Computed values

[TASK] O_i near the a-Al2O3/a-InGa3Zn2O8 interface, d = 4.4 Å into a-InGa3Zn2O8 (interface 1), coordination 1 In + 2 O for charge +2 and 1 Ga + 1 In + 1 Zn for charge -2 (remark: one site in one model; its depth differs with its charge; the same calculation in HSE06 missed its lab check): disproportionation energy U_eff for 2 D^q → D^(q+1) + D^(q−1), q = +1 = -0.09 eV
[r2SCAN+rVV10] low-cristobalite SiO2(101) (single-silanol coverage: 4.9 nm⁻²), band of the bend of OH bonded to Si (mixed with the Si-O stretch of OH bonded to Si; the lower in wavenumber of 2 such; one mode per cell) at the reacting site before the step O-HfCl3* + NH3 → O-HfCl2(NH2)* + HCl (earlier: HfCl4 binds at O-H and loses Cl as HCl), computational cell 1.6 nm² in area: assigned motion's contribution to the vibrational band = 70 %
[RPBE on rescaled r2SCAN geometries] platinum silicide [Pnma, No. 62], free-standing [100] nanowire (d = 1.17 nm), modeled as a periodic Pt20Si20 cell of 40 atoms (remark: not checked against measurements; partly reconstructed from the ideal cut): formation energy per atom relative to the parent bulk crystal at 0 K = 0.369 eV per atom, excess energy per unit nominal surface area at 0 K = 1.12 J m⁻²
[ωB97M-V//ωB97X-D3(BJ)] gas-phase dissociation NMe2⁺ (rearranged) → NMe + CH3⁺, parent molecule: dimethylaminyl radical (remark: not checked against measurements): dissociation energy at 0 K = 7.06 eV
[DFT-r2SCAN] amorphous In-Ga-Zn oxide (In:Ga:Zn = 1:4:1), In atom (bonded to 5 O; 3.48 Å from the defect) at an O vacancy holding one H (charge +1; as H on metal; the missing O was bonded to 1 In and 2 Ga; nearest metals Ga at 2.1 Å, In at 2.5 Å, Ga at 2.6 Å, Ga at 3.2 Å and Ga at 3.4 Å) (remark: such values missed their lab check, which had only other elements; a learned potential made the glass): ¹¹⁵In nuclear quadrupole coupling constant (C_Q) = -158 MHz, quadrupole asymmetry parameter η = 0.80
[rev-vdW-DF2//r2SCAN+rVV10] Ag(100) slab, initially bare, with O surface coverage of 3.0 atoms per square nanometre, removal of one surface atom as AgO(g), periodic surface cell, 1.33 nm² in area (remark: not checked against measurements; an upper bound): lowest removal energy found among the sites, with any ligands supplied by the surface = 4.72 eV
[HSE06 on r2SCAN geometries] amorphous indium gallium oxide with an atomic In:Ga ratio of 1:5, Ga atom (bonded to 4 O at 1.83 to 1.88 Å) (the higher in coupling of 2 such), quenched structure 6, no defects (remark: such values missed their lab check; a learned potential made the glass): ⁷¹Ga quadrupole coupling C_Q (eQV_zz/h) = 17.9 MHz
[harmonic transition-state theory on rev-vdW-DF2] the reaction Hf(cyclo[CCHCHCHCH])CpCl2* → HfCpCl2* + cyclo[CCHCHCHCH]* on Hf/N-terminated HfN(100) (remark: this method missed its lab check on barriers; the saddle is mainly another motion than the bond's breaking): log10 of the forward rate constant in s⁻¹ at 200 °C = -1.0, log10 of the forward rate constant in s⁻¹ at 300 °C = 1.4, log10 of the forward rate constant in s⁻¹ at 400 °C = 3.2, lg(k_rev/s⁻¹) at 300 °C, site-normalised, unit coverages = 5.1
[LAK on r2SCAN+rVV10 geometries] γ-InSe (R3m) with 3.12 at.% of the Se sublattice occupied by Cl (5.3×10^20 cm^-3), bulk layered host, neutral dopant superlattice, site next to 3 In on the +z side of its layer, pristine r2SCAN+rVV10 lattice constants, without spin-orbit coupling (remark: the same calculation in HSE06 missed its lab check; the sampled k-points may miss some valleys): absorption-edge upshift ΔE (undoped host + jellium, same electron concentration n) = 0.749 eV, electron optical effective mass (undoped host, same electron concentration, jellium background) = 0.352 m₀, unscreened plasma energy ħω_p of the undoped host at the same electron density in jellium = 1.44 eV
[B2GP-PLYP-D3(BJ)//ωB97X-D3(BJ)] gas-phase dissociative ionization e⁻ + Zr(OMe)4(PH3) → Zr(OMe)3(PH3)⁺ + OCH3 + 2 e⁻ (remark: not checked against measurements): thermochemical onset at 0 K = 9.31 eV
[ωB97X-D3(BJ)] transition state of the gas-phase reaction Ru(C2H5)Cp(CO)2 + Si(CH3)(OSiH3)3 → Ru(C2H5)(CH3)(CO)2 + Si(OSiH3)3(cyclo[CHCHCHCHCH]), singlet path; second reactant: a molecular model of a methyl; surface modeled: a low-k organosilicate (remark: another of the model's groups binds in the highest saddle, which may lie too low): d(Ru–C) of the breaking bond = 2.41 angstrom, order of the breaking ruthenium-carbon bond from Mayer analysis = 0.61, d(Si–C) of the breaking bond = 2.27 angstrom, order of the breaking silicon-carbon bond from Mayer analysis = 0.60, Ru···C separation in the nascent bond = 2.30 angstrom, Ru–C Mayer bond order (forming bond) = 0.46
[transition-state theory with Eckart tunneling on ωB97M-V//ωB97X-D3(BJ)] gas-phase silyl group transfer between Ta(CH3O)5 and Si2H6 producing Ta(CH3O)4(SiH3) and SiH3OCH3 (remark: not checked against measurements): log10(k_∞/k_coll) at 100 °C = -17.5, log10(k_∞/k_coll) at 200 °C = -15.2, log10(k_∞/k_coll) at 300 °C = -13.7, log10(k_∞/k_coll) at 400 °C = -12.6
[r2SCAN+rVV10//rev-vdW-DF2] reaction Al(N(CH3)2)(Cp)* → Al(N(CH3)2)* + (Cp)* on Al/Cu-terminated θ-CuAl2(101) (remark: this method puts whole depositions too far uphill): energy of reaction with all species adsorbed separately = 0.13 eV
[DFT-r2SCAN] gallium antimonide [F-43m, No. 216], Te_Sb substitutional defect at a 90° Shockley partial with Ga core, Burgers vector 1/6⟨112⟩, line along ⟨110⟩, glide plane (111), core structure: glide set, with the double-period reconstruction, one defect per 17.3 Å of line: d_NN(Te), bulk, q = +1 = 2.76 angstrom, Löwdin partial charge of Te in the bulk for the +1 charge state = 0.28 e
[r2SCAN on r2SCAN+rVV10 geometries] Ta2O5 (amorphous, 4.7 surface OH per nm²), adsorbed product of the step O-H* + Ti(OiPr)4 → O-Ti(OiPr)3* + iPrOH, adsorbate coverage of 0.79 per nm² (remark: one small patch, and a learned potential made the glass; the surface is metastable, as it has a lower form; the product may have lower forms): change in the vacuum energy level from the adsorbate-free to the adsorbate-covered surface = -0.08 eV
[PBE0-D3(BJ) on r2SCAN+rVV10 geometries] a-SiC:H with 42 at.% H (modeled as Si40C44H60), reaction Si-CH3 + H2S → Si-SH + CH4 of one molecule with one Si-CH3 bond, at one 1.89 Å Si–C bond chosen for a low-energy product, with the attacked Si bonded to 4 C and the leaving C bonded to 3 H and 1 Si at 104°, 109° and 122° to the bond (remark: barely checked against measurements; the glass is a bond-switching model; probably about 0.2 eV too low, to judge by coupled cluster on molecules; the highest of 2 saddles): transition-state energy relative to the gas-phase molecule and pristine glass = 2.02 eV, activation energy E_a from the lowest-energy pre-reaction state at the bond = 2.17 eV
[PBEsol ΔSCF on r2SCAN geometries] disilicon dinitride oxide [Cmc21, No. 36], vacancy on the N sublattice neighboring a C dopant on a N site, charge +2, atom: C with 3 Si at 1.70 to 1.81 Å, part of the defect (remark: such values missed their lab check): C 1s core-level binding energy shift relative to substitutional C on the N site in charge state -1 = 3.01 eV
[RPBE//rev-vdW-DF2] *CH3N → *CH2N + *H on the Si/Ti-terminated Ti5Si3(0001) facet (remark: the program warned about an electronic state): reaction barrier measured from the adsorbed reactant = 0.84 eV
[r2SCAN+rVV10] V_S–O pair near the amorphous Al2O3/1L MoS2 heterointerface, 1.5 Å from interface 1 in monolayer MoS2 (remark: one site in one model; not checked against measurements): ΔE_pass vs. O2 molecules, Fermi level at the monolayer MoS2 midgap (exothermic < 0) = -4.33 eV, passivation reaction energy (negative if exothermic) from H2O, releasing H2 (Fermi level at mid-gap of monolayer MoS2) = -1.84 eV
[optB88-vdW//rev-vdW-DF2] an adlayer of CH3C on Al/Cu-terminated η2-CuAl(001) (axes b < c < a), 1.23 nm² cell (remark: not checked against measurements; the surface itself rearranges): average formation energy per adsorbate at a coverage of 4.9 nm⁻², relative to gas-phase CH4 and H2 = 2.10 eV, average formation energy per adsorbate at a coverage of 5.7 nm⁻², relative to gas-phase CH4 and H2 = 2.19 eV, average formation energy per adsorbate at a coverage of 8.1 nm⁻², relative to gas-phase CH4 and H2 = 2.37 eV, average formation energy per adsorbate at a coverage of 8.9 nm⁻², relative to gas-phase CH4 and H2 = 2.55 eV
[RPBE//r2SCAN+rVV10] otherwise hydrogen-terminated Ge(001) 2x1 surface, reaction BCl3(g) → BCl2* + Cl* (dissociative adsorption) at the two atoms of one dimer (bare Ge and bare Ge), slab model with a 2.56 nm² lateral cell (remark: not checked against measurements): pre-reaction adsorption energy, negative when bound = 0.18 eV, reaction energy relative to the separated reactants = -0.68 eV
[r2SCAN ΔSCF on r2SCAN+rVV10 geometries] hydroxylated (0001) surface of hexagonal La2O3 with 10.0 OH groups per nm², Cl atom (in AlClHO; bonded to Al; accepting an H bond from O) of the adsorbed product of the step O-AlCl2* + H2O → O-AlCl(OH)* + HCl (earlier: AlCl3 monomer binds at O-H and loses Cl as HCl), adsorbate coverage of 0.83 per nm² (remark: its lab check passed, but had no case like this; one of several forms of this termination; the surface is metastable, as it has a lower form; the product may have lower forms; a little less sure, as it converged slowly): Cl 2p3/2 binding energy (referenced to the vacuum level of the adsorbate-free surface, calibrated to one measured line) = 203.00 eV
[HISS] O vacancy with added H near the interface of monoclinic HfO2(001) on amorphous SiO2, at a depth of 5.9 Å in monoclinic HfO2 from interface 1 (remark: one site in one model; shallow levels aren't counted; the passivant doesn't stay bonded at the defect; includes a wider rearrangement of the stack; its depth differs with its charge): most stable charge state for E_F at the valence band maximum of monoclinic HfO2 = 3 e, most stable charge state with the Fermi level at the conduction-band minimum of monoclinic HfO2 = -1 e
[HISS] interstitial carbon near the interface between nitrided SiO2 and 4H-SiC(11-20), a-SiO2, 0.1 Å from interface 2, neighbours 1 H + 1 N + 1 Si at q = +2, 1 O + 2 Si at q = -2 (remark: one site in one model; one charge is only metastable; includes a wider rearrangement of the stack; its rebonding leaves an atom further out short of a bond; the defect moves or rebonds away from this site; not converged with the cell's size; the same calculation in HSE06 missed its lab check): position of the 0/-2 charge transition level relative to the valence-band maximum of 4H-SiC = 4.01 eV
[HSE06 on r2SCAN+rVV10 geometries] aluminum-substituted tetragonal ZrO2 (P42/nmc) with a cation doping level of 12.5%, a compensating vacancy concentration of 3.12% of O sites and sequential dopant filling of adjacent cation layers parallel to (010) of the ferroelectric phase, fully relaxed Zr28Al4O62 supercell (remark: not checked against measurements; the polar phase is strongly distorted): highest occupied state relative to that of the ferroelectric Pca2_1 phase (anion alignment) = -0.04 eV, anion-aligned conduction band edge, with the polar Pca21 phase's conduction band edge as zero = 0.21 eV
[DFT-HSE06] 3C-gallium phosphide, H interstitial defect neighboring a Si dopant on a Ga site, charge +1, spin 1/2, about C3v symmetry, nucleus: Ga with 4 P at 2.34 to 2.35 Å, 2.34 Å from the atom with the most spin, mean of 3 alike (remark: this charge is never the stable one): site spin magnetisation (Voronoi-cell integration) = 0.002 electrons, net s-electron spin within the atom's projector augmented-wave sphere = -0.002 electrons, site-projected net spin of p character (PAW sphere) = -0.008 electrons, d-projected spin magnetization within the atom's PAW sphere = 0.007 electrons
[binary-encounter-Bethe (BEB) theory on Hartree-Fock orbitals with an ωB97M-V threshold] gaseous Ir(Me-amd)2, name: bis(N,N'-dimethylacetamidinato)iridium (remark: not checked against measurements): Maxwellian EII rate coefficient at kT_e = 2 eV = 2e-15 m³/s
[DFT-HSE06] β-silicon carbide, Mn dopant on a Si site, 3C polytype, charge -1, spin 2, about Cs symmetry, nucleus: Si with 4 C at 1.86 to 1.90 Å, 3.07 Å from the atom with the most spin, mean of 4 alike, the higher in isotropic coupling's size of 2 such (remark: the isotropic part lacks core polarization): ²⁹Si HFC A_xx (principal value of smallest magnitude) = -7.40 MHz, ²⁹Si hyperfine parameter A_2 (principal values ordered by magnitude) = -7.79 MHz, ²⁹Si principal hyperfine coupling constant of largest magnitude = -9.40 MHz
[r2SCAN ΔSCF on r2SCAN+rVV10 geometries] distorted cubic TaN(100) without adsorbates, C atom (bonded to 3 H and C; one of 2 alike) of intact adsorbed acetone, adsorbate coverage of 0.65 per nm² (remark: not checked against measurements; the thin slab distorts; the surface is metastable, as it has a lower form; the slab is probably too thin, so it may be 0.4 eV off): core-level C 1s binding-energy shift (relative to C bonded to 3 H and C in gaseous acetone, after adding the adsorbate-free surface's work function) = -3.08 eV, initial-state part of the C 1s shift (relative to C bonded to 3 H and C in gaseous acetone, after adding the adsorbate-free surface's work function) = -0.77 eV, final-state (screening) part of the C 1s shift (relative to C bonded to 3 H and C in gaseous acetone, after adding the adsorbate-free surface's work function) = -2.31 eV
[transition-state theory with Eckart tunneling on ωB97M-V//ωB97X-D3(BJ)] vapor-phase conversion of Ta(CH3)3I2 and Al(CH3)3 into Ta(CH3)4I and Al(CH3)2I by exchange of ligands (remark: not checked against measurements; a lower saddle may exist; overstated, as the saddle lies below the reactants): log10(k_∞/k_coll) at 100 °C = -4.7, log10(k_∞/k_coll) at 200 °C = -4.9, log10(k_∞/k_coll) at 300 °C = -5.1, log10(k_∞/k_coll) at 400 °C = -5.1
[TASK on r2SCAN+rVV10 geometries] S-substituted 2H-MoSe2 (P63/mmc, 1% of Se replaced, N_S = 3.2×10²⁰ cm⁻³), layered bulk crystal, periodic neutral dopants, pristine r2SCAN+rVV10 cell, no SOC (remark: not checked against measurements): separation above the conduction band edge of the valley at 0.25 of the way from K to H, undoped host = 0.032 eV, change on doping in the energy of the conduction valley at 0.25 of the way from K to H relative to the band edge = -0.011 eV, energy separation of the K valence valley below the VBM in the pristine host = 0.330 eV, doping-induced change in the depth of the K valence valley below the VBM = 0.007 eV
[DFT-r2SCAN] tetragonal strontium titanate [I4/mcm, No. 140], Hg dopant on a Ti site, total magnetic moment 1 μB for q = +1 and 0 μB for q = 0, metastable configuration at q = +1 (remark: one charge is never the lowest (negative U); depends on the cell's size; may include a distortion of the host itself; such barriers missed their lab check, and real ones can be far lower): classical electron trapping barrier from configuration-coordinate potential energy curves, defect charge +1 before capture = 0.24 eV, electron capture barrier from Marcus theory (initial charge state +1) = 0.16 eV, classical hole capture barrier at charge 0 from the configuration coordinate diagram = 0.01 eV, Marcus barrier for hole capture in charge state 0 = 0.02 eV